Crystal  System  Theory  Remark  Initial-state Zn 1s binding energy relative to the average for zinc in the defect-free film [eV]  Zn 1s binding energy shift in the initial-state approximation, relative to the same atom without the defect [eV]
amorphous Ga-Zn oxide (Ga:Zn = 1:5)  Zn atom (bonded to 4 O; 3.26 Å from the defect) at an O vacancy holding one H (charge -1; as H on metal; the missing O was bonded to 1 Ga and 3 Zn; nearest metals Ga at 1.7 Å, Zn at 1.8 Å, Zn at 2.3 Å, Zn at 2.6 Å and Zn at 3.1 Å)  r2SCAN meta-GGA  not checked against measurements; a learned potential made the glass; it may ionize in a larger cell; metals trap two of the electrons, and in HSE06 such forms are almost never as stable as charge +1; without the cell's charged background, about 0.2 eV higher per unit of positive charge; with the core hole its sign may differ  -0.11  -0.08
amorphous indium zinc oxide with an atomic In:Zn ratio of 1:2  Zn atom (bonded to 4 O; 3.57 Å from the defect) at interstitial H (charge -1; as H on metal; nearest metals In at 1.8 Å, Zn at 1.9 Å, Zn at 2.1 Å, In at 2.9 Å and In at 2.9 Å)  r2SCAN meta-GGA  not checked against measurements; a learned potential made the glass; usually not the lowest form at this charge; without the cell's charged background, about 0.2 eV higher per unit of positive charge; with the core hole its sign may differ  0.12  -0.14
amorphous indium zinc oxide with an atomic In:Zn ratio of 1:5  Zn atom (bonded to 5 O; 3.75 Å from the defect) at an O vacancy (charge 0; the missing O was bonded to 1 In and 3 Zn; nearest metals Zn at 1.7 Å, Zn at 1.9 Å, Zn at 2.0 Å, In at 2.6 Å and Zn at 3.1 Å)  r2SCAN meta-GGA  not checked against measurements; a learned potential made the glass; it may ionize in a larger cell; with the core hole its sign may differ  0.05  0.12